DFT results

LuMoO4 [C2/c], (010) surface / r2SCAN+rVV10 (remark: with the H2O split) / adsorption energy of CO on a metal or metalloid ion less that of H2O: 0.70 eV / adsorption energy of H2O on a metal or metalloid ion: -1.22 eV